3R-AgInO2, indium 3d5/2 core state by HSE06 hybrid DFT -> BE relative to the VBM 440.06 eV
Cu2CdSiSe2S2 in C2, S 2p core level, reference: 2H-TaS2, in space group 194 by r2SCAN meta-GGA -> BE relative to the VBM 162.34 eV, XPS chemical shift 1.53 eV, initial-state shift 0.93 eV, core-hole screening contribution to the binding energy shift 0.59 eV
orthorhombic Bi2TeO6 in Cmce, #64, bismuth 4f core state, reference: bismuth, in space group 166 by r2SCAN meta-GGA -> BE relative to the VBM 157.05 eV, XPS chemical shift 0.05 eV, initial-state shift -1.25 eV, core-hole screening contribution to the binding energy shift 1.30 eV